Computed values

| formula | space group | case | lab value | theory | remark | result |
|---|---|---|---|---|---|---|
| Pd2Ag5 | C2/c | (001) surface, 7.3 Å film | - | PBEsol | - | work function 4.51 eV |
| orthorhombic Ti₂ZnAl₃ | Cmmm | - | - | HSE12s | - | density of states within about 0.2 eV of the Fermi level 0.329 states/eV per atom |
| La2PdAl2 | C2/m | - | - | r2SCAN | - | lattice constant a 10.89 Å; lattice constant b 4.736 Å; lattice constant c 10.30 Å |
| SnCoGe | F-43m | (110) surface, 18.7 Å film | - | optB88-vdW | doubtful: it includes the strain energy of another functional's geometry | surface energy 0.97 J/m² |
| NaCNS | Pnma | Cl substituting for S, 1 in 8 | - | r2SCAN | - | net spin moment of the cell 1 μB; largest spin moment on one atom 0.348 μB |
| hexagonal ordered Cs₂.₅K₀.₅Bi | P-6m2 | Ba_{K} defect, 1/4 substitution | - | r2SCAN | - | lattice constant a 6.567 Å; lattice constant c 12.15 Å; mean distance from the doped site to its 3 nearest neighbours 3.646 Å; change in volume per atom 0.604 % |
| tetragonal Ti₄FeZn | P4/mmm | - | - | PBEsol | - | formation energy -0.24 eV per atom |
| BaAuSn | - | (11-20) film, approx. thickness 12 Å, Pb instead of the outermost Sn | - | r2SCAN | - | work function 3.52 eV |
| MgHg2STe2 | Cm | Se substituting for Te (next to 3 Hg and 1 Mg), 1 in 12 | - | PBEsol | - | calculated gap between filled and empty levels 0.043 eV |
| monoclinic CsAuSe₃ | C2/c | - | - | HSE06 | - | calculated band gap 2.22 eV |
| tetragonal Sc₂Ag₃ | I4/mmm | V_{Sc}× defect, periodic cell with 25 atoms | - | r2SCAN | - | mean outward shift of the defect site's first shell of neighbours -0.012 Å; largest shift of a host atom 0.228 Å |
| monoclinic Ca₂ScBiO₆(010) surface | P2₁/c | 11.5 Å slab | - | MS1 | - | electron affinity 4.30 eV |
| tetragonal CdHg₄S₂Se₃(100) surface | I-4m2 | 8.5 Å slab | - | TASK | - | electron affinity 4.26 eV |
| orthorhombic MgAgLa₄HgSn | Pmmm | - | - | PBEsol | - | density of states within about 0.4 eV of the Fermi level 0.986 states/eV per atom; shear modulus (Hill average) 18.31 GPa; Young's modulus (Hill average) 48.87 GPa; highest zone-centre vibration of the computed cell 199.2 cm⁻¹; Poisson's ratio (Hill average) 0.335; longitudinal speed of sound in a polycrystal 3.165 km/s |
| orthorhombic LaIrIn₂(010) surface | Cmcm | 15.3 Å slab | - | r²SCAN+SOC | - | work function 3.09 eV |
| rutile HfO₂(001) surface | - | 8.0 Å slab | HfO2 (phase not stated): electron affinity = 2.7 eV | PBEsol | - | electron affinity 1.99 eV |
| trigonal ScPbIO₆(11-20) surface | P312 | 8.1 Å slab | - | r2SCAN | - | ionization potential 7.45 eV |
| NiAu | - | (001) film, about 14 Å thick, with Ag for the outermost Au | - | PBEsol+DMFT | - | largest lasting moment of a d shell in the paramagnet 0.370 μB; largest instantaneous moment of a d shell 1.020 μB; mass enhancement of the quasiparticles 2.476 |
| hexagonal Zr₃Nb₂MoN₆ | P-6m2 | V_{Mo}× defect, relative to the pure elements, supercell of 48 atoms | - | MACE-MPA-0 (machine-learned potential) | - | formation energy 0.58 eV |
| Sc2S3 | Fddd | (010) surface, 5.1 Å film | - | HSE06 | - | surface energy 0.49 J/m² |
| orthorhombic Fr₂CrSe₂ | Ibam | Bi_{Cr} defect, 1/6 substitution | - | PBEsol | - | substitution energy 0.53 eV |
| Zr4NiS8 | C2/m | neutral S vacancy (site 3 of 3), 26-atom cell, from the pure elements | - | r²SCAN+rVV10 | - | formation energy 4.01 eV |
| Sn2PtSe6 | R-3 | sheet, 2 layers | - | LDA | - | electron affinity 4.85 eV |
| trigonal HgSbAs(11-20) surface | P3m1 | 9.9 Å slab | - | HSE06 | - | ionization potential 4.62 eV |
| tetragonal Pb₅SSe₂Te₂(100) surface | I4mm | 9.3 Å slab | - | HISS | - | ionization potential 4.88 eV |
| orthorhombic La₃Pt₂NiZnSn₂(010) surface | Amm2 | 12.9 Å slab | - | HSE06 | - | calculated band gap 0.00 eV |
| tetragonal B₄P₃As | I-42m | - | - | HLE16 | doubtful | mean electron effective mass 0.34 electron masses |
| Rh2NiAl4 | R-3m | (0001) surface, 13.3 Å film | - | HISS | - | work function 4.33 eV |
| tetragonal Rb₂Hg₂SnI₄ | I4/mmm | - | - | MACE-MPA-0 (machine-learned potential) | - | formation energy -0.93 eV per atom |
| Ti6CuSe2 | P-62m | - | - | PBEsol | - | density of states within about 0.4 eV of the Fermi level 0.767 states/eV per atom |
| rhombohedral Hf₂Mn₃Ga | R-3m | - | - | PBEsol | - | density of states within about 0.4 eV of the Fermi level 1.111 states/eV per atom |
| monoclinic ordered HfTe₀.₂₅Se₀.₇₅ | C2 | - | - | N12-SX | - | calculated band gap 0.00 eV |